La2NSeF [C2/m] (at 600 K) was studied in DFT (r2SCAN), where its median phonon mean free path for heat conduction equals 9.1 nm, its thermal-conductivity-weighted median phonon group velocity equals 2.1 km s⁻¹ and its median heat-carrier lifetime equals 4.6 ps. CeRu4P12 [Im-3] (at 300 K) was studied in DFT (r2SCAN), where its median phonon mean free path for heat conduction equals 59 nm, its thermal-conductivity-weighted median phonon group velocity equals 3.4 km s⁻¹ and its median heat-carrier lifetime equals 16 ps. B1 strontium monoselenide (T = 600 K) was studied in r2SCAN+rVV10, where its median phonon mean free path for heat conduction equals 19 nm, its thermal-conductivity-weighted median phonon group velocity equals 2.2 km s⁻¹ and its median heat-carrier lifetime equals 7.2 ps. Within DFT (r2SCAN), Ga₅P₃Se₃ [Pmm2] (T = 600 K) is found to have a median phonon mean free path for heat conduction of 51 nm, a thermal-conductivity-weighted median phonon group velocity of 2.3 km s⁻¹ and a median heat-carrier lifetime of 21 ps. Within r2SCAN+U, CrO₆PrTe [P-31c] (T = 600 K) is found to have a median phonon mean free path for heat conduction of 9.8 nm, a thermal-conductivity-weighted median phonon group velocity of 2.7 km s⁻¹ and a median heat-carrier lifetime of 4.0 ps. CuO₁₀U₃ [P-1] (T = 600 K) was studied in DFT (r2SCAN), where its median phonon mean free path for heat conduction equals 12 nm, its thermal-conductivity-weighted median phonon group velocity equals 2.4 km s⁻¹ and its median heat-carrier lifetime equals 4.5 ps. Within DFT (r2SCAN), Ca₂GaGeN [P2₁/m] (T = 600 K) is found to have a median phonon mean free path for heat conduction of 20 nm, a thermal-conductivity-weighted median phonon group velocity of 2.9 km s⁻¹ and a median heat-carrier lifetime of 6.0 ps. AsRuTa [F-43m] (T = 300 K) was studied in DFT (r2SCAN), where its median phonon mean free path for heat conduction equals 59 nm, its thermal-conductivity-weighted median phonon group velocity equals 2.6 km s⁻¹ and its median heat-carrier lifetime equals 20 ps.